Simulation summary

Calculations on rhombohedral SnCd4Se4Te (R3m, rhombohedral) (+2.4% (0001) biaxial strain) with DFT-r2SCAN yield a V/N of 25.4 Å^3/atom. Calculations on cubic perovskite BaSiO3 with DFT-PBEsol yield a V/N of 10.8 Å^3/atom.